amorphous InGaZnO4 (cooled at 270 K/ps), O vacancy (charge +1; the missing O was bonded to 2 In and 2 Zn; nearest metals Zn at 1.8 Å, In at 2.0 Å, Zn at 2.1 Å, In at 2.4 Å and Ga at 3.4 Å) by HSE (remark: not checked against measurements; a learned potential made the glass; it may ionize in a larger cell) => energy relative to the mean of the two neighbouring charge states (positive if this form is never stable) 0.61 eV